{"compound": "Hf₃Ti₂S₄Se₆", "system": "Nb replacing Ti (next to 1 S and 5 Se) in a sheet, 1 of 4 replaced", "method": "LDA", "theoretical gap between filled and empty levels [eV]": 0.000}